DFT results

| formula | symmetry | functional | result |
|---|---|---|---|
| Nb1 Rh1 Ta4 | Cmmm | r2SCAN | theoretical band gap 0.00 eV |
| Ga8 Mg1 Zn2 | C2/m | r2SCAN | L* (CIELAB colour) 95; CIELAB a* (+ red, − green) 0.00; colour coordinate b* 0.00; CIELAB chroma C* 1 |
| Ge1 Sb3 Zr5 | P63/mcm | r2SCAN | partial DOS of Zr 4d states at E_F per eV and Zr atom 0.72; partial DOS of Ge 4s states at E_F per eV and Ge atom 0.007; partial DOS of Ge 4p states at E_F per eV and Ge atom 0.14; partial DOS of Sb 5s states at E_F per eV and Sb atom 0.012; partial DOS of Sb 5p states at E_F per eV and Sb atom 0.11 |
| Br6 Na1 Pb1 Y1 | P-31c | r²SCAN+rVV10 | electron density-of-states effective mass 2.1 m_e; N_C (300 K) 7.4e+19 cm^-3; gap to the next-higher conduction band 0.17 eV; hole mass 0.78 m_e; hole density-of-states effective mass 0.72 m_e; valence-band effective DOS at 300 K 1.5e+19 cm^-3 |